Q: What does r2SCAN give for Pb₂Cd₃ZnSe₆ (space group #123) (P = 1.5 GPa)?
A: The volume is 24 Å³/atom.

Task: estimate the PBEsol result for Cu3Au-type PaIr₃.
Answer: calculated band gap 0.0 eV

Task: estimate the PBE result for La₂AgCuAs₄ (space group #115).
Answer: energy of formation -0.8 eV/atom

Q: What does MACE-MPA-0 (machine-learned potential) give for ScCu₂AlO₄ (space group #12)?
A: The volume is 12 Å³/atom.

Task: estimate the SevenNet-0 (machine-learned potential) result for SrSc₂SnO₆ (space group #155) (remark: without LO-TO splitting).
Answer: top optical phonon 689 cm-1

Task: estimate the SevenNet-l3i5 (machine-learned potential) result for SnSrHf₂O₆ (space group #38).
Answer: volume 14 Å³/atom

Q: What does r2SCAN give for PbSi₅ (space group #156)?
A: The lowest optical phonon at the zone centre (negative if imaginary) is 56.41 cm⁻¹.

Q: What does PBEsol give for ZnPbSSe (space group #160)?
A: The lowest optical phonon at the zone centre (negative if imaginary) is 61.47 cm⁻¹.